When a free-standing (112) slab of tetragonal (P42/nmc) HfO₂ with 12 cation layers (indices in the a, b, c = 3.6, 3.6, 5.2 Å setting, adsorbate-free, no symmetry breaking allowed) is calculated with r²SCAN+rVV10 (remark: not checked against measurements; keeps its phase only while its symmetry is held), the cation layer 1 effective coordination number (layers numbered from the surface, mean of top and bottom) is 5.2, the cation layer 2 effective coordination number (layers numbered from the surface, mean of top and bottom) is 6.4, the cation layer 3 effective coordination number (layers numbered from the surface, mean of top and bottom) is 6.5, the cation layer 4 effective coordination number (layers numbered from the surface, mean of top and bottom) is 7.1, the cation layer 5 effective coordination number (layers numbered from the surface, mean of top and bottom) is 6.9 and the cation layer 6 effective coordination number (layers numbered from the surface, mean of top and bottom) is 6.6.
We ran r²SCAN+rVV10 on a freestanding (010)-oriented Hf₀.₅Zr₀.₅O₂ thin film 8 cation layers thick, cut from the ferroelectric orthorhombic Pca2_1 phase (polarized along c, alternating planes of hafnium and zirconium, 2 oxygen per 27 Å² of each face exchanged for 2 fluorine apiece) (remark: not checked against measurements) and found that its cation layer 1 effective coordination number (layers numbered from the surface, mean of top and bottom) is 6.7, its cation layer 2 effective coordination number (layers numbered from the surface, mean of top and bottom) is 6.5, its cation layer 3 effective coordination number (layers numbered from the surface, mean of top and bottom) is 6.7 and its cation layer 4 effective coordination number (layers numbered from the surface, mean of top and bottom) is 6.7.
When a free-standing (211) slab of antipolar orthorhombic (Pbca) ZrO₂ with 4 cation layers (10.1 x 5.3 x 5.1 Å reference cell for hkl, uncovered surfaces) is calculated with r²SCAN+rVV10 (remark: not checked against measurements), the cation layer 1 effective coordination number (layers numbered from the surface, mean of top and bottom) is 5.7 and the cation layer 2 effective coordination number (layers numbered from the surface, mean of top and bottom) is 6.8.